First-principles data

Al₂Ga₄As₃Sb₃ [P3m1, No. 156], under biaxial strain of -1.5% in the (0001) plane; hybrid DFT (HSE06); theoretical smallest valence-to-conduction band gap at the same k-point: 0.464 eV
Lu2SSe2 [Immm], +2% uniaxial strain along [001], other dimensions held; SCAN; theoretical smallest valence-to-conduction band gap at the same k-point: 1.808 eV